| compound | space group | system | method | remark | result | expt. |
|---|---|---|---|---|---|---|
| Ge5SiN8 | I-4 | - | DFT (LDA) | - | electron effective mass 0.24 m_e | - |
| InTe | P63/mmc | - | PBE+D3(BJ) | doubtful: the gap is so narrow that the bands may be inverted | electron effective mass 0.25 m_e | InTe (tetragonal, I4/mcm): electron mass 0.09 m_e |
| Cs$_{5}$NaSe$_{3}$ | P$\bar{6}$2m | fixed Rb$_{5}$NaSe$_{3}$ cell | DFT (PBE) | - | theoretical band gap E$_{g}$ 1.31 eV | - |
| AuAgZn$_{6}$ | R$\bar{3}$m | - | PET-OMat-S (machine-learned potential) | - | average volume per atom 15.6 Å3/atom | - |